Simulation summary

V_O defect in the interface region of Si4O5N2 on Si(001), 0.3 Å into the amorphous Si4O5N2 from interface 1, total charge 0, reaction: Si-Si + H2S → Si-SH + H-Si / RPBE (remark: one path at one site in one model; not checked against measurements) / IS energy referenced to the separated reactants, neutral site and gas-phase H2S: 0.58 eV / saddle-point energy relative to the neutral site and H2S at infinite separation: 2.85 eV / energy of the final state with respect to the neutral site plus free H2S: 1.02 eV